- GaIn2P2As(010) surface (Imm2), 18.4 Å thick: DFT (r2SCAN) ionization potential 5.17 eV
- Al2PSb(11-20) surface (P3m1), 4.1 Å thick: WC ionization potential 5.35 eV
- CaCdBr4 (P2/m), sheet, 2 layers: PBE+D3(BJ) ionization potential 7.35 eV
- YBr3 (C2/m), sheet, 3 layers: PBE+D3(BJ) ionization potential 7.36 eV
- cubic Ag2O(111) surface, 5.4 Å thick: PBE+D3(BJ) ionization potential 5.31 eV
- SnSi2Ge3 (I-4m2), (100) surface, 4.1 Å film, hydrogen-capped: DFT-PBE ionization potential 4.72 eV
- ZnTe, (110) film, about 9 Å thick, with Se for the outermost Te: HSE06@PBE ionization potential 5.95 eV
- rhombohedral CrCl3 (R-3), two-dimensional crystal, 1 monolayer: LAK ionization potential 7.67 eV
- CdTe, (110) slab, approx. thickness 9 Å, S instead of the outermost Te: HSE06@PBE ionization potential 5.97 eV
- HfO2(100) surface (Pca2_1), 10.6 Å thick: HSE06@PBE ionization potential 8.29 eV
- Al4P3As(11-20) surface (R3m), 9.8 Å thick: DFT (r2SCAN) ionization potential 5.84 eV
- wurtzite GaSb(10-10) surface, 15.2 Å thick: DFT-PBE ionization potential 4.45 eV [lab value: GaSb (F-43m): ionisation energy = 4.8 eV (photoemission threshold)]
- Bi2AlGa(11-20) surface (P3m1), 6.7 Å thick: DFT (r2SCAN) ionization potential 4.72 eV
- Sc2YN3(010) surface (Immm), 9.4 Å thick: DFT-PBE ionization potential 3.33 eV
- GeBiSbTe4, two-dimensional crystal: DFT-PBEsol (remark: doubtful) ionization potential 5.17 eV
- wurtzite CdS (P63mc), (10-10) surface, 10.9 Å film: vdW-DF2 ionization potential 6.19 eV [lab value: CdS (P63mc): ionisation energy = 7.21 eV]
- Al3N2As(100) surface (Imm2), 6.6 Å thick: r2SCAN+SOC ionization potential 5.55 eV
- HfSe2, two-dimensional crystal: DFT-PBEsol ionization potential 5.46 eV
- Sn4HfS10 (C2/m), two-dimensional crystal, 1 monolayer: PBE+D3(BJ) (remark: doubtful: the k-mesh, or the interpolation on it, may be too coarse) ionization potential 6.69 eV
- Al2TeSe, substitutional As on the Te site (site 3 of 3) in a sheet, doped with 11.1% arsenic: DFT-PBEsol ionization potential 5.26 eV
- CrCuS2(11-20) surface (R3m), 6.9 Å thick: DFT-PBE ionization potential 4.87 eV
- Cd5Se2Te3(100) surface (I-4m2), 9.0 Å thick: PBEsol+D3 ionization potential 5.41 eV
- SiC (P63/mmc), (10-10) surface, 4.9 Å film: DFT-PBE ionization potential 5.81 eV [lab value: SiC (cubic, F-43m): ionisation energy = 7 eV (photoemission threshold)]
- Al2GaAs3(100) surface (I-4m2), 4.1 Å thick: revPBE ionization potential 5.29 eV